First-principles data

Task: estimate the HSE12s result for the (10-10) AsMnNb surface (space group P-62m) (slab thickness = 5.6 Å) (remark: not the ground state).
Answer: near-Fermi-level density of states (DOS, window half-width ≈ 0.2 eV) 0.333 states/eV per atom, degree of spin polarisation around EF -3.47 % and largest local magnetic moment (spin contribution) 4.187 μ_B

Q: What does DFT-r2SCAN give for the (001) BaS3Te surface (space group Pnma) (slab thickness = 16.5 Å)?
A: The surface energy γ is 0.29 J m-2.

Q: What does MACE-MPA-0 (machine-learned potential) give for Pd incorporated on the Co sublattice (Pd_{Co}) (site 1 of 2) in Co2Fe13Ni (space group P4/mmm) (site fraction 1/4)?
A: The substitution energy is 0.47 eV.

Task: estimate the PBEsol+D3 result for cubic Cl3MgRb.
Answer: calculated widest band gap in the vicinity of the Fermi level 4.050 eV and calculated energy of the lowest unoccupied state relative to the highest occupied state 4.050 eV

Task: estimate the r2SCAN+SOC result for a neutral Ir-on-W antisite (site 2 of 2) in WIrRh2 (space group Amm2) (32-atom cell).
Answer: near-Fermi-level density of states (DOS, window half-width ≈ 0.4 eV) 0.778 states/eV per atom

Task: estimate the DFT-HSE06 result for AlAs6In5 (space group P31m).
Answer: mean atomic volume 27.4 Å3/atom

Task: estimate the DFT-r2SCAN result for Ga3Ir4NiY2 (space group C222).
Answer: near-Fermi-level density of states (DOS, window half-width ≈ 0.4 eV) 0.622 states/eV per atom

Task: estimate the DFT (LDA) result for AlCo2Ti2 (space group P4/mbm) (remark: doubtful: it includes the strain energy of another functional's geometry).
Answer: formation energy from the elements -0.49 eV per atom

Q: What does r2SCAN+D3(BJ) give for RuZr5 (space group P4/mmm)?
A: The formation energy from the elements is -0.21 eV per atom.

Task: estimate the r2SCAN+D3(BJ) result for La incorporated on the Hf sublattice (La_{Hf}) (next to 3 S and 3 Se) in ordered HfSSe0.25Te0.75 (space group P3m1) (site fraction 1/12).
Answer: substitution energy -0.32 eV

Task: estimate the DFT-HSE06 result for the (11-20) AgAu2Ca4Pd surface (space group R-3m) (slab thickness = 7.6 Å).
Answer: electron work function 2.92 eV

Task: estimate the DFT-HSE06 result for an ultrathin sheet of HI2La.
Answer: EA 2.83 eV